NiRhF6 (R-3) | PET-OMat-S (machine-learned potential) (remark: without LO-TO splitting) | maximum zone-center phonon frequency (no LO-TO splitting): 590 cm-1
C15 LaMg2 | optPBE-vdW (remark: without LO-TO splitting) | maximum zone-center phonon frequency (no LO-TO splitting): 288 cm-1
Ag3TiF7 (R3m) | PET-MAD-S 1.6 (machine-learned potential) (remark: without LO-TO splitting) | maximum zone-center phonon frequency (no LO-TO splitting): 544 cm-1
LuAgF4 (No. 123) | WC (remark: without LO-TO splitting) | maximum zone-center phonon frequency (no LO-TO splitting): 438 cm-1